Calculated properties

With N12, we obtain for CaLaCo2Si4 [Amm2, orthorhombic] a mean atomic volume of 16.5 Å³/atom.